Calculated properties

With optB86b-vdW, we obtain for a bilayer of GaSe-type In2SSe (S-In-In-Se from the bottom) on GaSe-type In2SSe (Se-In-In-S from the bottom) in AbbA AccA stacking (anion positions in capital letters, lowest atomic plane first) (remark: not checked against measurements; sensitive to the choice of valence shells) an energy relative to AbbA BaaB stacking of 95.88 meV per unit cell and an interlayer spacing between the facing atomic planes of 3.684 Å.
Calculations on a bilayer of GaSe-type Ga2SSe (Se-Ga-Ga-S from the bottom) on GaSe-type Ga2SSe (S-Ga-Ga-Se from the bottom) midway between AbbA BaaB and AbbA CbbC stacking (anion positions in capital letters, lowest atomic plane first) with optB86b-vdW (remark: not checked against measurements; sensitive to the choice of valence shells) yield an energy relative to AbbA BaaB stacking of 13.70 meV per unit cell and an interlayer spacing between the facing atomic planes of 3.358 Å.